1. alpha-Al2O3 [R-3c], C on O's site next to Zn on Al's site, charge +1, atom: Zn with 5 O at 1.86 to 2.32 Å and 1 C at 2.01 Å, part of the defect: HSE06 ΔSCF on r²SCAN geometries (remark: such values missed their lab check, which had only other elements) Zn 2p core-level binding energy shift relative to substitutional Zn on the Al site in charge state -1 1.23 eV
2. am-InGaZnO4, Zn atom (neighbours O at 1.96, 2.12 and 2.15 Å; H at 1.78 Å; nearest metal Zn at 2.51 Å; 1.56 Å from the defect) at an O vacancy holding one H (charge -1; as H on metal; the missing O was bonded to 1 Ga and 3 Zn; nearest metals Zn at 1.6 Å, Zn at 1.8 Å, Ga at 1.9 Å, Zn at 2.0 Å and In at 3.4 Å): LAK ΔSCF on r²SCAN geometries (remark: not checked against measurements; a learned potential made the glass; metals trap two of the electrons, and in HSE06 such forms are almost never as stable as charge +1; without the cell's charged background, about 0.2 eV higher per unit of positive charge) Zn 2p XPS binding energy shift vs. the mean over Zn atoms in the defect-free film -0.03 eV
3. amorphous In-Ga-Zn oxide (In:Ga:Zn = 1:1:4), Zn atom (with a share of the trapped electrons; neighbours O at 1.95, 2.03 and 2.05 Å; nearest metal Ga at 2.41 Å; 2.92 Å from the defect) at an O vacancy holding one H (charge -1; as H on metal; the missing O was bonded to 2 Ga and 2 Zn; nearest metals Zn at 1.3 Å, Ga at 1.9 Å, Ga at 2.4 Å, Zn at 2.5 Å and Zn at 2.9 Å): r²SCAN ΔSCF (remark: not checked against measurements; a learned potential made the glass; metals trap two of the electrons, and in HSE06 such forms are almost never as stable as charge +1; without the cell's charged background, about 0.2 eV higher per unit of positive charge) Zn 2p XPS binding energy shift vs. the mean over Zn atoms in the defect-free film -0.10 eV
4. a-InGaZnO (In:Ga:Zn = 2:1:3), Zn atom (neighbours O at 1.96, 2.11, 2.15, 2.18 and 2.18 Å; nearest metal Ga at 2.84 Å; 2.64 Å from the defect) at interstitial H (charge +1; as a hydroxyl; nearest metals Zn at 2.4 Å, Ga at 2.4 Å, In at 2.4 Å, Zn at 2.6 Å and In at 2.7 Å): LAK ΔSCF on r²SCAN geometries (remark: not checked against measurements; a learned potential made the glass; includes a lasting rearrangement of the glass; without the cell's charged background, about 0.2 eV higher per unit of positive charge) Zn 2p XPS binding energy shift vs. the mean over Zn atoms in the defect-free film 0.42 eV